When the sulfur-copper pair (S_{O}–Cu_{i}) in m-HfO2 (lowest-energy configuration for each charge state) is calculated with DFT-r2SCAN (remark: not checked against measurements), the lowest principal value of the elastic dipole (positive if it expands the crystal) (charge +1, Fermi level at the valence band top) is 3.8 eV, the middle principal value of the elastic dipole (positive if it expands the crystal) (charge +1, Fermi level at the valence band top) is 10.7 eV and the highest principal value of the elastic dipole (positive if it expands the crystal) (charge +1, Fermi level at the valence band top) is 29.1 eV. We ran transition-state theory on rev-vdW-DF2//r²SCAN+rVV10 on the reaction Ni(CO)4 → Ni(CO)3* + CO* (dissociative adsorption) on clean Pt(111) (surface supercell of 1.07 nm²) (remark: r2SCAN+rVV10 missed its lab check on barriers; its electronic state is in doubt) and found that its log10 of the rate constant of crossing the barrier in s⁻¹ (from the adsorbed state, 100 °C) is 12.0, its log10 of the rate constant of crossing the barrier in s⁻¹ (from the adsorbed state, 300 °C) is 12.2 and its log10 of the rate constant of crossing the barrier in s⁻¹ (from the adsorbed state, 400 °C) is 12.2. When the reaction O-SnMe(NMe2)2* + H2O → O-SnMe(NMe2)(OH)* + HNMe2 (co-reactant's ligand exchange; following O-H* + SnMe(NMe2)3 → O-SnMe(NMe2)2* + HNMe2; the grafted Sn is bonded to one O of the surface) on hydroxylated bixbyite In2O3(111) with 3.4 bridging OH/nm² (surface supercell of 1.78 nm²) is calculated with r²SCAN+rVV10, the zero-point correction to the activation barrier (from the adsorbed state) is 0.00 eV, the zero-point correction to the transition-state energy (relative to the separated reactants) is 0.10 eV, the zero-point correction to the adsorption energy before reaction is 0.10 eV and the zero-point correction to the reaction energy (from the separated reactants to the separated products) is 0.14 eV. When the band of the Ti-O stretch of O bonded to Hf and two Ti (mixed with the symmetric Hf-O stretch of O bonded to Hf and two Ti; one mode per cell) at the reacting site after the step HfCl4 → HfCl3* + Cl* on bare anatase TiO2(101) (1.2 nm² cell) is calculated with DFT-PBEsol (remark: not checked against measurements; the product may have lower forms), the infrared intensity (per cell, field normal to the surface) is 130 km/mol.